First-principles data

1. copper (Fm-3m, No. 225), ordered La-for-Cu substitution (1 per 16 Cu sites), charge-neutral Cu15La supercell (Im-3m): r²SCAN (remark: good to about 1 Å³) volume change per La atom (from the pure host) 24.1 Å³